EAM (force field) gives Au2Ni5 [#12] a Voigt–Reuss–Hill shear modulus of 39.68 GPa and a VRH-averaged elastic modulus E of 108.5 GPa.
DFT-LDA gives B2 AlNi (biaxially strained by +1.6% in the (111) plane) a mean density of states in a window of roughly ±0.2 eV centred on EF of 0.403 states/eV per atom, a mean Fermi speed of 7.511 10⁵ m/s, a ΔE vs. the undeformed cell of 6.940 meV per atom and a mean in-plane stress σ∥ (positive = tensile) of 6.144 GPa.
DFT (PBE) predicts that Ta3Nb4N7 [I4/mmm] (-3% biaxial strain in the (001) plane) has an out-of-plane strain ε⊥ for the (001) orientation of 2.974 %.
PET-OMAD-S (machine-learned potential) gives SnPb3Te4 [#123] (biaxially strained by +2.4% in the (001) plane) a V/N of 34.4 Å³/atom.